First-principles data

Crystal & Symmetry & System & Method & Result \\
\hline
TaGe & #62 & (1 1 0) facet, slab: large & DFT (r2SCAN) & r²SCAN adsorption energy of O -0.848 eV \\
diamond-cubic germanium & - & substitutional Fe atom (FeGe) & r2SCAN, against HSE06's band edges & acceptor level position above E$_v$ 0.23 eV; deepest defect energy level (above the VBM or below the CBM, whichever is closer) 0.23 eV \\